{"formula": "CuNTi3", "sg": "Cmcm", "xc": "r2SCAN", "ε_2 at 0.5 eV excluding the intraband (Drude) term": 36, "ε_2 at 0.75 eV excluding the intraband (Drude) term": 38, "ε_2 at 1 eV excluding the intraband (Drude) term": 30, "ε_2 at 1.25 eV excluding the intraband (Drude) term": 31, "ε_2 at 1.5 eV excluding the intraband (Drude) term": 29, "ε_2 at 2 eV excluding the intraband (Drude) term": 18}
{"formula": "As2Sn3Te6", "sg": "R-3m", "xc": "r2SCAN+rVV10", "mean Bader charge on tin atoms [e]": 0.67, "mean Bader charge on arsenic atoms [e]": 0.18, "mean Bader charge on tellurium atoms [e]": -0.40}